PBE run on BiFe₂AlO₆ (R3), neutral V_Al center, 40-atom cell, from the pure elements finished: formation energy = 7.0 eV
AM05 run on MnZnS₂ (Cm), neutral Znᵢ center, 32-atom cell, from the pure elements (remark: doubtful: it includes the strain energy of another functional's geometry) finished: formation energy = 1.8 eV
PBEsol run on Ga₅AlAs₆ (Pm), neutral Liᵢ center, 24-atom cell, from the pure elements (remark: doubtful) finished: formation energy = 0.2 eV
PET-MAD-S 1.6 (machine-learned potential) run on In₂GaAl₃N₆ (Cm), neutral Ga_Al center (site 3 of 3), 36-atom cell, from the pure elements finished: formation energy = 1.9 eV
PET-OMat-S (machine-learned potential) run on ordered MgSn₀.₅Si₀.₅N₂ (I4̄), neutral V_Sn center, 32-atom cell, from the pure elements finished: formation energy = 7.1 eV
PBE run on NbMoRu₆ (P4/mmm), neutral V_Mo center, under +2% of biaxial strain in the (001) plane, 32-atom cell, from the pure elements finished: formation energy = 3.5 eV
PBE run on rubidium fluoroborate (Cmcm), neutral V_F center (site 2 of 2), 36-atom cell, from the pure elements (remark: doubtful: it includes the strain energy of another functional's geometry) finished: formation energy = 6.3 eV
PBE run on ordered HfS₁.₅Te₀.₅ (P3m1), neutral Oᵢ center, 24-atom cell, from the pure elements (remark: doubtful: it includes the strain energy of another functional's geometry) finished: formation energy = -1.2 eV
PBEsol run on Sc₂MgO₄ (Fd3̄m), neutral V_Mg center, 28-atom cell, from the pure elements finished: formation energy = 9.2 eV
r2SCAN run on HfSnO₄ (P4̄2₁m), neutral V_Sn center, 48-atom cell, from the pure elements (remark: doubtful: it includes the strain energy of another functional's geometry) finished: formation energy = 13.1 eV
rSCAN run on ordered Sc₀.₅In₀.₅N (P3m1), neutral Oᵢ center, 36-atom cell, from the pure elements (remark: doubtful: it includes the strain energy of another functional's geometry) finished: formation energy = 0.4 eV
r2SCAN run on ordered HgS₀.₅Te₀.₅ (P6₃mc), neutral Sᵢ center, 32-atom cell, from the pure elements finished: formation energy = 2.1 eV
PET-OMat-S (machine-learned potential) run on AlBNAs (Cm), neutral Al-on-As antisite, under -1.5% of biaxial strain in the (10-10) plane (on the ordered crystal's own axes), 36-atom cell, from the pure elements finished: formation energy = 2.6 eV
PBE run on ordered Al₀.₅In₁.₅O₃ (R3), neutral V_In center (site 3 of 3), 40-atom cell, from the pure elements finished: formation energy = 7.3 eV
LDA run on ordered Hf₀.₅Zr₀.₅GeO₄ (I4̄), neutral V_Ge center (site 2 of 2), 24-atom cell, from the pure elements (remark: doubtful: it includes the strain energy of another functional's geometry) finished: formation energy = 11.8 eV
AM05 run on Re₃MoO₁₂ (P4/mmm), neutral V_O center (site 4 of 4), 32-atom cell, from the pure elements (remark: doubtful: it includes the strain energy of another functional's geometry) finished: formation energy = 3.8 eV